Formula, Symmetry, Method, Remark, Total magnetic moment per atom [μB per atom]
orthorhombic Cs3Au3Bi2, "Cmce, orthorhombic", r2SCAN meta-GGA, -, 0.00
monoclinic CsCe(CO3)2, "C2/c, monoclinic", r2SCAN+rVV10, the magnetic order is undecided, 0.10
monoclinic Ga5As4P, "P2_1, monoclinic", r2SCAN+rVV10, -, 0.00
orthorhombic Mn2CrS3, "Ibam, orthorhombic", r2SCAN meta-GGA, -, 0.00
trigonal ZnAl2SnO6, "P-3m1, trigonal", r2SCAN+rVV10, -, 0.00
1T-vanadium disulfide, -, r2SCAN+D4, the magnetic order is undecided, 0.33
Al2TaO5, Pnnm, r2SCAN meta-GGA, -, 0.00
SrSnNbN3, Pbcn, r2SCAN meta-GGA, -, 0.00
tetragonal SrRu2As2, "I4/mmm, tetragonal", r2SCAN meta-GGA, -, 0.00
C15 CaNi2, "Fd-3m, cubic", r2SCAN meta-GGA, the magnetic order is undecided, 0.13
MgV2O3, Immm, r2SCAN+U, -, 0.00
monoclinic InGa3Se6, "Pc, monoclinic", r2SCAN+rVV10, -, 0.00
Nb2Mn3Be, P63/mmc, r2SCAN meta-GGA, -, 0.00
triclinic WMoS8, "P-1, triclinic", r2SCAN+D4, -, 0.00
Mn2VS3, P-6m2, r2SCAN+rVV10, -, 0.00
SrMo2O4, P21/m, r2SCAN meta-GGA, the magnetic order is undecided, 0.04
NbP, P63/mmc, r2SCAN+rVV10, -, 0.00
monoclinic Co2NbMoS6, "C2/m, monoclinic", r2SCAN+rVV10, -, 0.01
hexagonal MnNbMo6S16, "P-6m2, hexagonal", r2SCAN meta-GGA, the magnetic order is undecided, 0.03
tetragonal Mn3Ge5, "P-4n2, tetragonal", r2SCAN meta-GGA, -, 0.00
trigonal YBiSnO6, "P321, trigonal", r2SCAN+rVV10, -, 0.00
HfNi2N, I4/mmm, r2SCAN meta-GGA, -, 0.00
rhombohedral strontium arsenate (Sr3(AsO4)2), "R-3m, rhombohedral", r2SCAN meta-GGA, -, 0.00
cubic Ac2NiMnO6, "Fm-3m, cubic", r2SCAN+U, -, 0.50
triclinic Cr2V2O7, "P-1, triclinic", r2SCAN+U, -, 0.73
orthorhombic Y5B2, "Pmm2, orthorhombic", r2SCAN meta-GGA, the magnetic order is undecided, 0.19
Mn2Co, Imma, r2SCAN meta-GGA, -, 1.65
orthorhombic La2MgPtSe5, "Pmc2_1, orthorhombic", r2SCAN+rVV10, -, 0.00
rhombohedral nickel(II) telluride (NiTe), "R-3m, rhombohedral", r2SCAN+rVV10, -, 0.00
Y5SiP3, R3m, HSE06 hybrid DFT, -, 0.00
VAs2O4, P42/mbc, r2SCAN meta-GGA, -, 0.00
monoclinic Ba5C2F2, "Cm, monoclinic", r2SCAN meta-GGA, -, 0.05